Computed values

HSE12 predicts that Rb2AsSiH (P21/m) has a calculated bandgap of 1.3 eV.

r²SCAN50 predicts that trigonal Mg3Zn3S4Se2 (P3m1, no. 156) (uniaxial strain ∥ [1-100]: +1%) has a calculated bandgap of 5.7 eV.

HSE06 hybrid DFT predicts that tetragonal ZrTl2Ga (I4/mmm, no. 139) has a calculated bandgap of 0.0 eV.

DFT (PBEsol) gives tetragonal TiAu4 (I4/m, no. 87) (uniaxial strain ∥ [110]: +3%) a calculated bandgap of 0.0 eV.